Task: estimate the r²SCAN result for LaCoGe (P4/nmm) (no spin).
Answer: density 7.25 g/cm³, cohesive energy 4.72 eV/atom and states at Fermi level 0.73 per eV per atom